Simulation summary

trigonal Sn2SSe3 in P3m1 by HSE06@PBE => computed band gap 1.25 eV
CuNiO4, sheet, +1% biaxial strain in its plane by PET-OMat-S (machine-learned potential) => energy relative to the unstrained structure 1.781 meV per atom, average in-plane stress (tensile positive) 1.173 N/m
rhombohedral molybdenum(IV) selenide in R3m, lattice fixed to that of MoS2 by rev-vdW-DF2 => average nearest-neighbor distance ⟨d_NN⟩ 2.500 Å, mean distance between the selenium site and the 3 closest atoms 2.501 Å
Rb2ThF6 in P-62m by r2SCAN => mass density 5.501 g/cc, average nearest-neighbor distance ⟨d_NN⟩ 2.444 Å, a-axis lattice constant 6.853 Å, lattice constant c 3.837 Å, mean distance between the rubidium site and the 9 closest atoms 2.905 Å [measured: a = 6.85, c = 3.83 Å (hexagonal)]